Simulation summary

transition-state theory on optB88-vdW//r2SCAN+rVV10 (no better than guessing on published processes) predicts that the initial uptake of dicarbonyl(methylcyclopentadienyl)(nitrosyl)molybdenum after the inhibitor acetic acid (100 Pa; a layer with a one-molecule gap in each cell wherever it stays) on bare Mo(110) versus amorphous Si3N4 with surface densities of 4.3 nm⁻² NH2 and 4.3 nm⁻² NH (precursor partial pressure 10 Pa) (remark: r2SCAN+rVV10 missed its lab check on sticking probabilities; first steps on ideal surfaces, not a film's selectivity; one patch of a glass that a learned potential made; the slab has a lower form; this approach missed its lab check on selectivity) has a log10(R_Mo(110)/R_Si3N4) for uptake at 150 °C of 12.8.